compound & system & functional & remark & harmonic vibrational frequency [1/cm] & anharmonic wavenumber estimated from a Morse potential [1/cm] & harmonic wavenumber after deuteration (H → D) [1/cm] \\
\hline
(101)-oriented alpha-cristobalite SiO$_2$ with 4.9 Q3 Si-OH surface sites per nm² & band of the symmetric C-H stretch of CH2 bonded to C and Mo (one mode per cell) at the reacting site after the step O-MoCl4* + BEt3 → O-MoEtCl3* + BEt2Cl (earlier: MoCl5 binds at O-H and loses Cl as HCl), slab model with a cell area of 1.6 nm² & r2SCAN+rVV10 & such values missed their lab check in r2SCAN+rVV10; the product may have lower forms & 3083 & 2955 & 2235 \\